Calculated properties

With r2SCAN, for the best-conducting or the mean polarisation, we obtain for TbS (Fm3̄m) a lowest plasmon energy for the most conductive or the average polarisation of 3.03 eV.

With r2SCAN, for the best-conducting or the mean polarisation, we obtain for CrAl₇ (Fm3̄m) a lowest plasmon energy for the most conductive or the average polarisation of 16.36 eV.

With r2SCAN+rVV10, for the best-conducting or the mean polarisation, we obtain for Y₂GeAs (R3̄m) (remark: above a zero of ε1 at 2.06 eV that is too damped to count) a lowest plasmon energy for the most conductive or the average polarisation of 15.89 eV.

Calculations on HfGe (Pnma) with r2SCAN+rVV10, for the best-conducting or the mean polarisation (remark: above a zero of ε1 at 0.30 eV that is too damped to count) yield a lowest plasmon energy for the most conductive or the average polarisation of 18.65 eV.

With PBEsol, for the best-conducting or the mean polarisation, we obtain for AlB2-type MgB2 (P6/mmm) (wavelength: 633, thickness: 10) (remark: above a zero of ε1 at 3.24 eV that is too damped to count) a lowest plasmon energy for the most conductive or the average polarisation of 19.31 eV.

Calculations on PrRh6P4 (P-6) with r2SCAN, for the best-conducting or the mean polarisation (remark: above a zero of ε1 at 0.86 eV that is too damped to count) yield a lowest plasmon energy for the most conductive or the average polarisation of 18.82 eV.

With r2SCAN+rVV10, for the best-conducting or the mean polarisation, we obtain for Ti₂Ge (P6̄2m) (remark: above a zero of ε1 at 0.76 eV that is too damped to count) a lowest plasmon energy for the most conductive or the average polarisation of 18.13 eV.

Calculations on La₂NiP₂ (P6₃/mmc) (wavelength: 633, thickness: 10) with PBEsol, for the best-conducting or the mean polarisation (remark: above a zero of ε1 at 0.51 eV that is too damped to count) yield a lowest plasmon energy for the most conductive or the average polarisation of 14.42 eV.